Crystal, Symmetry, Method, Mean Bader basin volume (Al) [Å³], Mean Bader basin volume (C) [Å³], Mean Bader basin volume (N) [Å³]
Al8C3N4, "R-3m, no. 166", r²SCAN, 4.1, 19.7, 18.3